Calculated properties

We ran LDA on GeO<sub>2</sub> [I4<sub>1</sub>/amd] (remark: doubtful: it includes the strain energy of another functional's geometry) and found that its energy relative to the P21/c phase is -79.16 meV atom⁻¹.